C9H6CoN6O2 (space group C2/m) by r2SCAN+rVV10 → electron effective mass m* (in-plane) 32 mₑ, electron DOS effective mass 7.8 mₑ, N_C (300 K) 5.5e+20 per cm³, E(next same-spin CB) − E(lowest CB) 0.00 eV, separation between the spin-up and spin-down conduction band minima 0.28 eV, effective mass of a hole (m*_h) 40 mₑ
InRu4Sc5 (space group P4/mmm) by DFT-r2SCAN → number of electrons in occupied 5p states per In atom 2.4, centre of gravity of the occupied In 5p states with respect to the Fermi energy -2.42 eV
PuInMnCl6 (space group P-31c) by r2SCAN+U → mean atomic volume 31.3 A^3/atom
Ag3CuS2 (space group I41/a) by r2SCAN shifted to the HSE06 gap → refractive index n (λ → ∞) 2.84, high-frequency relative permittivity 8.08, index of refraction at 589 nm 3.33, birefringence Δn at long wavelengths 0.057, 589 nm birefringence 0.214, direct optical absorption onset E_onset at 1 μm⁻¹ 2.12 eV
AgLaOTe (space group P4/nmm) by DFT-r2SCAN → electric field gradient V_zz at O 0.09 ×10²¹ V/m², η_Q(O) 0.00, modulus of the oxygen nuclear quadrupole coupling e²Qq/h 0.055 MHz, position of the highest-frequency peak in the oxygen NQR spectrum 0.017 MHz, electric field gradient V_zz at Te 16.8 ×10²¹ V/m², η_Q(Te) 0.00
MnCo5 (space group Cmmm) by DFT-r2SCAN → plasma frequency 6.03 eV, v_F,rms 4.84 ×10⁵ m/s, product of electrical resistivity ρ and carrier mean free path λ 8.29 ×10⁻¹⁶ Ω m², lowest plasma frequency ω_p 5.52 eV, max. plasma freq. 6.34 eV, figure of merit ρλ along the optimal transport axis 7.05 ×10⁻¹⁶ Ω m²
HfAgKS3 (space group P21/m) by DFT-r2SCAN → splitting of the top two valence bands 0.37 eV
V2BaTeO8 (space group P21/c) by DFT-r2SCAN → average Bader charge of Ba 1.71 e, average Bader charge of V 2.25 e, average Bader charge of Te 2.50 e, average Bader charge of O -1.09 e
PdY6Si2 (space group P-62m) by DFT-r2SCAN → mean ε2 over 800–2500 nm (interband only, no Drude term) 31
Ir4La2SbAs3 (space group P-4m2), recoil-free γ-ray resonance absorption by antimony-121 by DFT-r2SCAN → isomer shift at Sb nuclei (InSb standard) 1.56 mm/s, Sb quadrupole coupling constant 5.62 mm/s, electric field gradient V_zz at Sb -12.8 ×10²¹ V/m², η_Q(Sb) 0.00
BaAgRhCl6 (space group P312) by DFT-HSE06 → calculated minimum direct band gap 2.93 eV, calculated energy gap including spin-orbit interaction 2.82 eV
Na3Ag3CuCl8 (space group C2/m) by r2SCAN+U → ΔH_f -1.22 eV atom⁻¹
Tm2Ba3O5F2 (space group I4/mmm) by DFT-r2SCAN → electron mass m* in the basal (ab) plane 0.53 mₑ, effective electron mass in the c direction 0.64 mₑ
Cu2Pd5V (space group I4/mmm) by DFT-r2SCAN → ρλ along the worst axis 19.9 ×10⁻¹⁶ Ω m²
HgPdK2H6 (space group Fm-3m) by DFT-r2SCAN → number of electrons in occupied 1s states per H atom 1.3, occupied H 1s band center relative to the valence band maximum -3.89 eV
Sc5ZrCu4 (space group P4/mmm) by DFT-r2SCAN → ρλ along the worst axis 27.8 ×10⁻¹⁶ Ω m²
Rh2PdTe4 (space group C2/m) by DFT-r2SCAN → hyperbolic spectral bandwidth Δ(ħω) 0.00 eV, mean ε2 over 800–2500 nm (interband only, no Drude term) 31
Rb2PtI6O18 (space group R-3) by DFT-r2SCAN → number of electrons in occupied 4p states per Rb atom 6.0, occupied Rb 4p band center relative to the valence band maximum -8.26 eV, number of electrons in occupied 5d states per Pt atom 7.6, occupied Pt 5d band center relative to the valence band maximum -3.31 eV, number of electrons in occupied 5p states per I atom 2.3, occupied I 5p band center relative to the valence band maximum -5.20 eV
AuCu4Mn (space group F-43m) by DFT-r2SCAN → mean atomic volume 13.2 A^3/atom
Pb13O10Br6 (space group C2/c) by DFT-r2SCAN → conduction-band effective mass 0.50 mₑ
Ir2Rh2Ni (space group Immm) by DFT-r2SCAN → imaginary part of the dielectric constant due to interband transitions at 0.5 eV 212, imaginary part of the dielectric constant due to interband transitions at 0.75 eV 141, imaginary part of the dielectric constant due to interband transitions at 1 eV 97, imaginary part of the dielectric constant due to interband transitions at 1.25 eV 62, imaginary part of the dielectric constant due to interband transitions at 1.5 eV 49, imaginary part of the dielectric constant due to interband transitions at 2 eV 36
CoLiK2H6 (space group P-3m1) by DFT-r2SCAN → electric field gradient V_zz at H 0.94 ×10²¹ V/m², η_Q(H) 0.20, modulus of the hydrogen nuclear quadrupole coupling e²Qq/h 0.065 MHz, position of the highest-frequency peak in the hydrogen NQR spectrum 0.052 MHz
RbInPu2Br8 (space group P2/m) by r2SCAN+rVV10 → convex hull distance ΔE_hull 85 meV per atom, cohesive energy 3.58 eV atom⁻¹, theoretical density 4.83 g/cm³, SOC-corrected formation energy -1.660 eV atom⁻¹
C18H14N2O4Zn (space group C2/c) by r2SCAN+rVV10 → convex hull distance ΔE_hull 190 meV per atom, cohesive energy 5.21 eV atom⁻¹, theoretical density 1.59 g/cm³
CuMg3Ca2 (space group P63/mmc) by DFT-r2SCAN → reflectance at 450 nm 63 %, reflectance at 550 nm 80 %, reflectance at 633 nm 82 %, reflectance at 650 nm 81 %
V2BaO6 (space group C2/m) by DFT-r2SCAN (remark: elastically unstable) → elastic stiffness C46 25.7 GPa
Bi4Sn2In5 (space group P2/m) by r2SCAN+rVV10 → hyperbolic spectral bandwidth Δ(ħω) 0.00 eV, mean ε2 over 800–2500 nm (interband only, no Drude term) 73
Au3V2 (space group P4/nmm) by DFT-r2SCAN → largest magnetic moment from the spin density integrated over an atomic sphere 2.15 μB
CaPd6Bi (space group P4/mmm) by DFT-r2SCAN → rigidity modulus 43.7 GPa, elastic modulus (E) 118 GPa, Poisson ratio 0.34, theoretical density 10.8 g/cm³, bulk modulus B 126 GPa, universal anisotropy index A^U 0.57
Pd3NiAg3O8 (space group C2/m) by r2SCAN+U → number of electrons in occupied 4d states per Ag atom 9.8, centre of gravity of the occupied Ag 4d states with respect to the Fermi energy -3.44 eV, number of electrons in occupied 3d states per Ni atom 8.2, centre of gravity of the occupied Ni 3d states with respect to the Fermi energy -3.32 eV, number of electrons in occupied 4d states per Pd atom 8.0, centre of gravity of the occupied Pd 4d states with respect to the Fermi energy -4.39 eV
Sr3Sb2 (space group Pnma) by r2SCAN+rVV10 → minimum strontium–antimony bond distance d_min 3.25 angstrom
PtBa6As2N (space group P21/c) by r2SCAN+rVV10 → spontaneous magnetization 0.034 T, spin polarisation at the Fermi level 70 %